When PbGe15 in P3m1 is calculated with PET-OMat-S (machine-learned potential), the frequency of the lowest Γ-point optical mode (negative values denote imaginary frequencies) is 24.05 cm-1. When 1T-HfS2 in P-3m1 ((0001) biaxial strain, ε = -3%) is calculated with PBE+D3(BJ), the frequency of the lowest Γ-point optical mode (negative values denote imaginary frequencies) is 158.1 cm-1. We ran GGA-PBE on CuCd2GaS4 in I-42m (-2.4% biaxial strain in the (100) plane) and found that its frequency of the lowest Γ-point optical mode (negative values denote imaginary frequencies) is 60.28 cm-1. We ran GGA-PBE on wurtzite GaN in P63mc and found that its frequency of the lowest Γ-point optical mode (negative values denote imaginary frequencies) is 136.0 cm-1, its orientationally averaged electronic relative permittivity εr,∞ is 5.960 and its static refractive index n(0) averaged over directions is 2.441. Experimentally, GaN (P63mc) has an electronic permittivity of 5.35 (wurtzite, high-frequency) and a refractive index of 2.3 (wurtzite, 300 K). We ran SevenNet-0 (machine-learned potential) on NaInF4 in R-3m and found that its frequency of the lowest Γ-point optical mode (negative values denote imaginary frequencies) is 106.0 cm-1. When ordered Ga0.5Al0.5N in P3m1 (-0.75% [0001] uniaxial strain) is calculated with PET-OMat-S (machine-learned potential), the frequency of the lowest Γ-point optical mode (negative values denote imaginary frequencies) is 184.6 cm-1. We ran SevenNet-l3i5+D3(BJ) (machine-learned potential) on LaH2F in P6/mmm and found that its frequency of the lowest Γ-point optical mode (negative values denote imaginary frequencies) is -26.74 cm-1. We ran LDA on Rb3BrI2 in P4/mmm and found that its frequency of the lowest Γ-point optical mode (negative values denote imaginary frequencies) is 33.19 cm-1. We ran r2SCAN+rVV10 on CuSnO2 in P4mm and found that its frequency of the lowest Γ-point optical mode (negative values denote imaginary frequencies) is 160.2 cm-1. We ran GGA-PBE on Ge3SSeTe in Cm and found that its frequency of the lowest Γ-point optical mode (negative values denote imaginary frequencies) is 63.39 cm-1. When SrMgF4 in P4/mmm is calculated with GGA-PBE, the frequency of the lowest Γ-point optical mode (negative values denote imaginary frequencies) is -53.67 cm-1, the orientationally averaged electronic relative permittivity εr,∞ is 2.218, the static refractive index n(0) averaged over directions is 1.489 and the Δn (ne − no) is 0.017. When CuInCl4 in P2/m is calculated with PET-OMAD-S+D3(BJ) (machine-learned potential), the frequency of the lowest Γ-point optical mode (negative values denote imaginary frequencies) is -29.09 cm-1. When a two-dimensional crystal of ordered W0.5Mo0.5Te2 is calculated with SevenNet-l3i5 (machine-learned potential), the frequency of the lowest Γ-point optical mode (negative values denote imaginary frequencies) is 53.43 cm-1. We ran MACE-MPA-0+D3(BJ) (machine-learned potential) on LaYAl2O6 in P4/mmm and found that its frequency of the lowest Γ-point optical mode (negative values denote imaginary frequencies) is -162.9 cm-1. When Ag9InBi2 in P-6m2 is calculated with PET-OMAD-S (machine-learned potential), the frequency of the lowest Γ-point optical mode (negative values denote imaginary frequencies) is 10.69 cm-1. When fluorite-type CoSi2 in Fm-3m (+1.5% uniaxial strain along [110]) is calculated with MACE-MPA-0 (machine-learned potential), the frequency of the lowest Γ-point optical mode (negative values denote imaginary frequencies) is 301.6 cm-1.